Simulation summary

## CoRh<sub>2</sub>Se<sub>4</sub> [#12]
r2SCAN+rVV10 results
volume per atom: 18 A^3/atom

## Li2TeO4 [Cmmm]
r2SCAN+rVV10 results
modulus of rigidity: 36.2 GPa
modulus of elasticity in tension: 91.7 GPa

## Ba<sub>4</sub>ZnFe<sub>4</sub>O<sub>11</sub> [#82]
r2SCAN+U results
net magnetic moment μ: 0.0 μB per atom

## InCrCl<sub>3</sub> [#9]
r2SCAN+U+rVV10 results
net magnetic moment μ: 0.0 μB per atom

## MgAl2SbSe4 [P-3m1]
r2SCAN+rVV10 results
volume per atom: 25 A^3/atom

## BaSrCa2Te4 [P4/nmm]
DFT-r2SCAN results
net magnetic moment μ: 0.0 μB per atom

## La<sub>2</sub>CAs [#122]
DFT-r2SCAN results
net magnetic moment μ: 0.0 μB per atom

## MnWBr<sub>4</sub> [#5]
r2SCAN+U+rVV10 results
net magnetic moment μ: 0.0 μB per atom

## SrLuCuTe<sub>3</sub> [#63]
DD-r2SCANH with spin-orbit coupling results
DD-r²SCANH direct–fundamental gap difference E<sub>g</sub>,dir − E<sub>g</sub>: 0.30 eV

## ReMnB [#62]
DFT-PBE results
incompressibility: 319 GPa

## Mg<sub>7</sub>PdPb<sub>4</sub> [#215]
DFT-r2SCAN results
volume per atom: 26 A^3/atom

## CsRuTeO<sub>6</sub> [#74]
r2SCAN+rVV10 results
maximum local moment m<sub>max</sub>: 1.36 Bohr magnetons
volume magnetization μ<sub>0M</sub>: 0.00 T
magnetic energy difference ΔE = E<sub>other</sub> − E<sub>FM</sub> (lowest-energy other order): -82 meV per magnetic atom